DFT results

- FeCoPt₂ intermetallic in Cmmm, +1.5% shear strain between [001] and [010]: PBEsol calculated bandgap 0.00 eV
- Cu3Au-type TiZn₃, +2% uniaxial strain along [110]: WC calculated bandgap 0.00 eV